With DFT-HSE06, we obtain for the (10-10) facet of CaCu2Si (R-3m, no. 166) (4.7 Å thin film) a density of states within about 0.2 eV of the Fermi energy of 0.328 states/eV per atom.

With TM, we obtain for InAlNSb (P3m1, no. 156) a density of states within about 0.2 eV of the Fermi energy of 0.208 states/eV per atom.

With DFT-HSE06, we obtain for the (100) facet of YCu2Ga2 (P4/nmm, no. 129) (6.1 Å thin film) a density of states within about 0.2 eV of the Fermi energy of 0.507 states/eV per atom.

With DFT-HSE06, we obtain for a (001)-oriented film of TiIn (~10 Å slab cut parallel to {10-10} of the hexagonal parent structure, with Cd occupying the outermost In sites) a density of states within about 0.2 eV of the Fermi energy of 0.389 states/eV per atom, a degree of spin polarisation around E_F of -19.31 % and a highest spin moment of any atom of 1.530 μB.

With mTASK, we obtain for Mg6Bi2N (Fm-3m, no. 225) a density of states within about 0.2 eV of the Fermi energy of 0.317 states/eV per atom.

With BEEF-vdW, we obtain for a (101)-oriented film of PtSi (≈8 Å thick, Pt → Co substitution at the outermost Pt sites) a density of states within about 0.2 eV of the Fermi energy of 0.583 states/eV per atom.

With DFT-PBEsol, we obtain for Ru2Pt2NiAl5 (P4/mmm, no. 123) (remark: doubtful) a density of states within about 0.2 eV of the Fermi energy of 0.431 states/eV per atom.

With DFT-r2SCAN, we obtain for a two-dimensional crystal of ScGeSe3 (Cmc21, no. 36) (2 ML) a density of states within about 0.2 eV of the Fermi energy of 0.225 states/eV per atom.

Calculations on YB (Cmcm) with OFR2 yield a density of states within about 0.2 eV of the Fermi energy of 0.661 states/eV per atom and a mean magnitude of the group velocity on the Fermi surface of 4.246 10⁵ m/s.

Calculations on the (110) facet of Ti4CoPd (P4/mmm, no. 123) (8.5 Å thin film) with r2SCAN+rVV10 yield a density of states within about 0.2 eV of the Fermi energy of 0.917 states/eV per atom, a degree of spin polarisation around E_F of 6.29 % and a highest spin moment of any atom of 1.305 μB.

With r2SCAN+SOC, we obtain for Ti5WZn2 (I4/mmm, no. 139) a density of states within about 0.2 eV of the Fermi energy of 1.278 states/eV per atom.

With r2SCAN-L, we obtain for the (100) facet of Sc2Zn (Pnma, no. 62) (12.3 Å thin film) a density of states within about 0.2 eV of the Fermi energy of 0.877 states/eV per atom.

With r2SCAN+rVV10, we obtain for the (110) facet of Sr2CaMg3 (P4/mmm, no. 123) (11.5 Å thin film) a density of states within about 0.2 eV of the Fermi energy of 0.915 states/eV per atom.

With DFT-HSE06, we obtain for the (100) facet of TiV3 (P4/nmm, no. 129) (6.0 Å thin film) a density of states within about 0.2 eV of the Fermi energy of 0.744 states/eV per atom.

Calculations on the (110) facet of ZrTiFe2 (P4/mmm, no. 123) (10.7 Å thin film) with DFT-PBEsol yield a density of states within about 0.2 eV of the Fermi energy of 0.857 states/eV per atom, a degree of spin polarisation around E_F of -31.29 % and a highest spin moment of any atom of 0.826 μB.

Calculations on the (0001) surface of IrCo2Al4 (R-3m) (19.4 Å film) with HSE12s yield a density of states within about 0.2 eV of the Fermi energy of 0.546 states/eV per atom.

With DFT-r2SCAN, we obtain for the (11-20) facet of Hf3O (P6322, no. 182) (13.8 Å thin film) a density of states within about 0.2 eV of the Fermi energy of 0.634 states/eV per atom.

With DFT-PBEsol, we obtain for the (010) facet of CaAuZn2 (Cmcm, no. 63) (9.9 Å thin film) (remark: doubtful) a density of states within about 0.2 eV of the Fermi energy of 0.570 states/eV per atom.

Calculations on the (110) facet of NbRhAl2 (P4/mmm, no. 123) (10.4 Å thin film) with DFT-PBEsol yield a density of states within about 0.2 eV of the Fermi energy of 0.578 states/eV per atom.

With DFT-r2SCAN, we obtain for the (110) facet of Fe2CoGe (F-43m, no. 216) (4.0 Å thin film) (remark: doubtful) a density of states within about 0.2 eV of the Fermi energy of 0.736 states/eV per atom and a degree of spin polarisation around E_F of -28.58 %.

Calculations on the (110) facet of PtAgCu2 (P4/mmm, no. 123) (5.9 Å thin film) with rev-vdW-DF2 (remark: doubtful) yield a density of states within about 0.2 eV of the Fermi energy of 0.403 states/eV per atom.

With DFT-HSE06, we obtain for the (010) surface of GdRu2B2 (Fddd) (6.7 Å film) (remark: doubtful: the run may have ended in a false, metastable or unconverged electronic or spin state) a density of states within about 0.2 eV of the Fermi energy of 0.276 states/eV per atom, a degree of spin polarisation around E_F of -1.65 % and a highest spin moment of any atom of 7.073 μB.

With HSE03, we obtain for the (110) facet of CoPt2 (I4/mmm, no. 139) (9.6 Å thin film) a density of states within about 0.2 eV of the Fermi energy of 0.334 states/eV per atom, a degree of spin polarisation around E_F of -14.77 % and a highest spin moment of any atom of 2.596 μB.

Calculations on the (001) facet of RuNbO4 (P-421m, no. 113) (11.5 Å thin film) with DFT-r2SCAN yield a density of states within about 0.2 eV of the Fermi energy of 0.367 states/eV per atom.

Calculations on the (110) facet of MgPd2Sb (Fm-3m, no. 225) (11.4 Å thin film) with MGGAC yield a density of states within about 0.2 eV of the Fermi energy of 0.375 states/eV per atom.

With DFT (LDA), we obtain for CrRu2Zn (P4/mmm, no. 123) a density of states within about 0.2 eV of the Fermi energy of 0.939 states/eV per atom and a mean magnitude of the group velocity on the Fermi surface of 2.907 10⁵ m/s.

With r2SCAN+rVV10, we obtain for the (010) surface of MgNiSi (Pnma) (7.9 Å film) a density of states within about 0.2 eV of the Fermi energy of 0.416 states/eV per atom.

With DFT-HSE06, we obtain for the (100) facet of La2Sc2Bi2P (I4/mmm, no. 139) (9.7 Å thin film) a density of states within about 0.2 eV of the Fermi energy of 0.817 states/eV per atom.

With WC, we obtain for the (100) facet of Sc5Se4S (I4/m, no. 87) (8.5 Å thin film) a density of states within about 0.2 eV of the Fermi energy of 0.664 states/eV per atom.

Calculations on LaInO (P4/nmm, no. 129) with DFT-r2SCAN (remark: doubtful) yield a density of states within about 0.2 eV of the Fermi energy of 0.434 states/eV per atom.

Calculations on a (001) film of Tm (about 8 Å thick, with La for the outermost Tm) with HSE03 (remark: doubtful) yield a density of states within about 0.2 eV of the Fermi energy of 1.203 states/eV per atom and a degree of spin polarisation around E_F of -0.54 %.

With r2SCAN+SOC, we obtain for the (010) surface of Hf5C4N (Immm) (4.6 Å film) a density of states within about 0.2 eV of the Fermi energy of 0.235 states/eV per atom.